Calculated properties

Crystal & Symmetry & Theory & Computed smallest direct gap [eV] \\
\hline
Rb2CuAuC4 & P4/mmm, no. 123 & DFT-LDA & 1.819 \\
K2Cu3Br5 & C2/m, no. 12 & HSE & 3.113 \\